MACE-MPA-0 (machine-learned potential) run on Co5Ga (space group Cmmm, no. 65) finished: G_Hill = 79.21 GPa, Young's modulus E in the Hill approximation = 206.8 GPa, Poisson's ratio (Hill) = 0.305, longitudinal wave velocity of the polycrystalline aggregate = 5.657 km/s, transverse elastic wave velocity in the polycrystal = 2.994 km/s, Debye temperature from elastic constants = 442.6 K
PET-MAD-S 1.6 (machine-learned potential) run on Ag2AlPd2 (space group I4/mmm, no. 139) finished: G_Hill = 44.01 GPa, Young's modulus E in the Hill approximation = 116.9 GPa, stiffness matrix element C11 = 168.2 GPa, stiffness matrix element C12 = 72.57 GPa, stiffness matrix element C13 = 98.45 GPa, stiffness matrix element C33 = 143.3 GPa
PET-MAD-S 1.6 (machine-learned potential) run on Al3La2Zn (space group R-3m, no. 166) finished: G_Hill = 30.83 GPa, Young's modulus E in the Hill approximation = 78.29 GPa, stiffness matrix element C11 = 94.57 GPa, stiffness matrix element C12 = 32.91 GPa, stiffness matrix element C13 = 40.22 GPa, stiffness matrix element C33 = 94.59 GPa
MACE-MPA-0 (machine-learned potential) run on SrLaZn3In (space group P3m1) finished: G_Hill = 24.27 GPa, Young's modulus E in the Hill approximation = 59.46 GPa, stiffness matrix element C11 = 86.22 GPa, stiffness matrix element C12 = 24.72 GPa, stiffness matrix element C13 = 19.40 GPa, stiffness matrix element C33 = 43.60 GPa
PET-OMat-S (machine-learned potential) run on Pd2CuAl3 (space group P-3m1) finished: G_Hill = 37.56 GPa, Young's modulus E in the Hill approximation = 103.3 GPa, stiffness matrix element C11 = 218.5 GPa, stiffness matrix element C12 = 107.8 GPa, stiffness matrix element C13 = 87.53 GPa, stiffness matrix element C33 = 243.7 GPa
PET-OMat-S (machine-learned potential) run on Be2PSb3Si2 (space group C2, no. 5) finished: G_Hill = 43.63 GPa, Young's modulus E in the Hill approximation = 107.0 GPa, Poisson's ratio (Hill) = 0.227, longitudinal wave velocity of the polycrystalline aggregate = 5.358 km/s, transverse elastic wave velocity in the polycrystal = 3.185 km/s, Debye temperature from elastic constants = 370.8 K
SevenNet-0 (machine-learned potential) run on CrPt2Ni2 (space group C2/m) (remark: not the ground state) finished: G_Hill = 49.73 GPa, Young's modulus E in the Hill approximation = 138.9 GPa, Poisson's ratio (Hill) = 0.396, longitudinal wave velocity of the polycrystalline aggregate = 4.485 km/s, transverse elastic wave velocity in the polycrystal = 1.861 km/s, Debye temperature from elastic constants = 267.0 K
PET-MAD-S 1.6 (machine-learned potential) run on Na2BaS2 (space group P-3m1) finished: G_Hill = 23.08 GPa, Young's modulus E in the Hill approximation = 57.46 GPa, stiffness matrix element C11 = 67.08 GPa, stiffness matrix element C12 = 21.84 GPa, stiffness matrix element C13 = 24.36 GPa, stiffness matrix element C33 = 62.73 GPa
MACE-MPA-0 (machine-learned potential) run on NiPd2Sc3 (space group P4/mmm, no. 123) finished: G_Hill = 38.93 GPa, Young's modulus E in the Hill approximation = 103.9 GPa, stiffness matrix element C11 = 150.5 GPa, stiffness matrix element C12 = 77.99 GPa, stiffness matrix element C13 = 82.35 GPa, stiffness matrix element C33 = 153.2 GPa
rVV10 run on AgAuBr3Cl (space group Cc) finished: G_Hill = 7.09 GPa, Young's modulus E in the Hill approximation = 19.27 GPa, highest Γ-point phonon frequency of the simulation cell = 279.9 1/cm, formation energy referenced to the C2/c phases of AgAuCl4 and AgAuBr4 = 3.626 meV/atom, Poisson's ratio (Hill) = 0.360
DFT-PBEsol run on B2CTe (space group I-42d, no. 122) finished: G_Hill = 143.4 GPa, Young's modulus E in the Hill approximation = 337.3 GPa, stiffness matrix element C11 = 342.9 GPa, stiffness matrix element C12 = 61.45 GPa, stiffness matrix element C13 = 109.8 GPa, stiffness matrix element C33 = 314.2 GPa
PET-OMat-S (machine-learned potential) run on InAlGaP2Sb (space group Cm) finished: G_Hill = 30.10 GPa, Young's modulus E in the Hill approximation = 76.52 GPa, highest Γ-point phonon frequency of the simulation cell = 400.0 1/cm, formation energy referenced to the Cm phases of InGa2P2Sb and InAl2P2Sb = 8.339 meV/atom, Poisson's ratio (Hill) = 0.271, Vickers hardness (empirical model) = 4.545 GPa
PET-OMat-S (machine-learned potential) run on ScAlTa2O8 (space group Imm2) finished: G_Hill = 97.45 GPa, Young's modulus E in the Hill approximation = 251.6 GPa, Poisson's ratio (Hill) = 0.291, longitudinal wave velocity of the polycrystalline aggregate = 6.952 km/s, transverse elastic wave velocity in the polycrystal = 3.775 km/s, Debye temperature from elastic constants = 557.6 K
PET-OMat-S (machine-learned potential) run on Ca4CuZn (space group P4/mmm, no. 123) finished: G_Hill = 15.18 GPa, Young's modulus E in the Hill approximation = 37.90 GPa, stiffness matrix element C11 = 49.05 GPa, stiffness matrix element C12 = 12.63 GPa, stiffness matrix element C13 = 16.28 GPa, stiffness matrix element C33 = 38.22 GPa
DFT-PBEsol run on AuCs2NaO (space group P4/mmm, no. 123) finished: G_Hill = 11.06 GPa, Young's modulus E in the Hill approximation = 27.97 GPa, stiffness matrix element C11 = 39.29 GPa, stiffness matrix element C12 = 7.22 GPa, stiffness matrix element C13 = 8.97 GPa
SevenNet-l3i5 (machine-learned potential) run on ordered PtSi0.5Ge1.5 (space group Pn-3m, no. 224) finished: G_Hill = 8.50 GPa, Young's modulus E in the Hill approximation = 24.90 GPa, highest Γ-point phonon frequency of the simulation cell = 227.4 1/cm, formation energy referenced to the Fm-3m phases of PtSi2 and PtGe2 = 30.15 meV/atom, Poisson's ratio (Hill) = 0.464, longitudinal wave velocity of the polycrystalline aggregate = 3.569 km/s
DFT-r2SCAN run on BaLaNbO6Zn (space group P1, no. 1) finished: G_Hill = 60.07 GPa, Young's modulus E in the Hill approximation = 158.5 GPa, Poisson's ratio (Hill) = 0.319, longitudinal wave velocity of the polycrystalline aggregate = 5.835 km/s, transverse elastic wave velocity in the polycrystal = 3.006 km/s
DFT-PBEsol run on In2S2Te (space group I4_1md, no. 109) finished: G_Hill = 10.59 GPa, Young's modulus E in the Hill approximation = 26.15 GPa, stiffness matrix element C11 = 33.60 GPa, stiffness matrix element C12 = 7.73 GPa, stiffness matrix element C13 = 8.82 GPa, stiffness matrix element C33 = 30.06 GPa
PET-OMAD-S (machine-learned potential) run on Al2AsBi3In2 (space group P-4m2, no. 115) finished: G_Hill = 18.00 GPa, Young's modulus E in the Hill approximation = 47.37 GPa, stiffness matrix element C11 = 67.17 GPa, stiffness matrix element C12 = 25.04 GPa, stiffness matrix element C13 = 35.70 GPa, stiffness matrix element C33 = 58.32 GPa
PET-OMAD-S (machine-learned potential) run on CaIrRh3Y (space group R3m, no. 160) finished: G_Hill = 67.60 GPa, Young's modulus E in the Hill approximation = 177.7 GPa, highest Γ-point phonon frequency of the simulation cell = 262.4 1/cm, formation energy referenced to the F-43m phases of CaYIr4 and CaYRh4 = -0.965 meV/atom, Poisson's ratio (Hill) = 0.314, longitudinal wave velocity of the polycrystalline aggregate = 4.961 km/s
PET-OMAD-S (machine-learned potential) run on CN2TaTi2 (space group Imm2, no. 44) finished: G_Hill = 164.5 GPa, Young's modulus E in the Hill approximation = 408.2 GPa, Poisson's ratio (Hill) = 0.241, longitudinal wave velocity of the polycrystalline aggregate = 7.383 km/s, transverse elastic wave velocity in the polycrystal = 4.314 km/s, Debye temperature from elastic constants = 663.0 K
PET-OMat-S (machine-learned potential) run on La3YS8 (space group P1) finished: G_Hill = 18.98 GPa, Young's modulus E in the Hill approximation = 51.55 GPa, Poisson's ratio (Hill) = 0.358, longitudinal wave velocity of the polycrystalline aggregate = 4.575 km/s, transverse elastic wave velocity in the polycrystal = 2.152 km/s, Debye temperature from elastic constants = 244.3 K
PET-OMat-S (machine-learned potential) run on NbSb2Si2Zr (space group P4mm, no. 99) finished: G_Hill = 81.23 GPa, Young's modulus E in the Hill approximation = 196.9 GPa, stiffness matrix element C11 = 189.2 GPa, stiffness matrix element C12 = 70.16 GPa, stiffness matrix element C13 = 72.39 GPa, stiffness matrix element C33 = 219.3 GPa
PET-OMAD-S (machine-learned potential) run on Sr3Ga2SnPb (space group Imm2) finished: G_Hill = 21.96 GPa, Young's modulus E in the Hill approximation = 54.23 GPa, Poisson's ratio (Hill) = 0.235, longitudinal wave velocity of the polycrystalline aggregate = 3.346 km/s, transverse elastic wave velocity in the polycrystal = 1.970 km/s, Debye temperature from elastic constants = 208.0 K
DFT-PBEsol run on LuInSe2 (space group Amm2) finished: G_Hill = 36.77 GPa, Young's modulus E in the Hill approximation = 92.33 GPa, Poisson's ratio (Hill) = 0.255, longitudinal wave velocity of the polycrystalline aggregate = 3.693 km/s, transverse elastic wave velocity in the polycrystal = 2.117 km/s, Debye temperature from elastic constants = 247.4 K
SevenNet-0 (machine-learned potential) run on C2Hf3P (space group P-3m1, no. 164) finished: G_Hill = 109.5 GPa, Young's modulus E in the Hill approximation = 272.6 GPa, stiffness matrix element C11 = 316.2 GPa, stiffness matrix element C12 = 87.74 GPa, stiffness matrix element C13 = 127.1 GPa, stiffness matrix element C33 = 291.1 GPa
PET-MAD-S 1.6 (machine-learned potential) run on Sc2HfCu2 (space group P-3m1) finished: G_Hill = 26.98 GPa, Young's modulus E in the Hill approximation = 73.11 GPa, stiffness matrix element C11 = 118.8 GPa, stiffness matrix element C12 = 79.62 GPa, stiffness matrix element C13 = 60.39 GPa, stiffness matrix element C33 = 119.9 GPa
DFT-PBEsol run on Na3S3SeTa (space group Cm, no. 8) finished: G_Hill = 5.17 GPa, Young's modulus E in the Hill approximation = 14.43 GPa, highest Γ-point phonon frequency of the simulation cell = 425.1 1/cm, formation energy referenced to the I-42m phases of Na3TaS4 and Na3TaSe4 = -0.171 meV/atom, Poisson's ratio (Hill) = 0.395, longitudinal wave velocity of the polycrystalline aggregate = 3.113 km/s
SevenNet-0 (machine-learned potential) run on Zr3GeO8 (space group Pmmm) finished: G_Hill = 79.58 GPa, Young's modulus E in the Hill approximation = 209.8 GPa, Poisson's ratio (Hill) = 0.319, longitudinal wave velocity of the polycrystalline aggregate = 7.546 km/s, transverse elastic wave velocity in the polycrystal = 3.894 km/s, Debye temperature from elastic constants = 559.2 K
PET-OMat-S (machine-learned potential) run on GaSi3Y4 (space group Cm, no. 8) finished: G_Hill = 57.40 GPa, Young's modulus E in the Hill approximation = 139.6 GPa, highest Γ-point phonon frequency of the simulation cell = 321.1 1/cm, formation energy referenced to the Cmcm phases of YGa and YSi = -11.17 meV/atom, Poisson's ratio (Hill) = 0.216, longitudinal wave velocity of the polycrystalline aggregate = 5.774 km/s
PET-OMAD-S (machine-learned potential) run on Rh2Ru (space group Immm, no. 71) finished: G_Hill = 194.4 GPa, Young's modulus E in the Hill approximation = 477.2 GPa, Poisson's ratio (Hill) = 0.227, longitudinal wave velocity of the polycrystalline aggregate = 6.597 km/s, transverse elastic wave velocity in the polycrystal = 3.919 km/s, Debye temperature from elastic constants = 543.7 K
PET-OMat-S (machine-learned potential) run on P2SeTeTi2 (space group Imm2, no. 44) finished: G_Hill = 62.31 GPa, Young's modulus E in the Hill approximation = 152.9 GPa, Poisson's ratio (Hill) = 0.227, longitudinal wave velocity of the polycrystalline aggregate = 5.598 km/s, transverse elastic wave velocity in the polycrystal = 3.328 km/s, Debye temperature from elastic constants = 419.2 K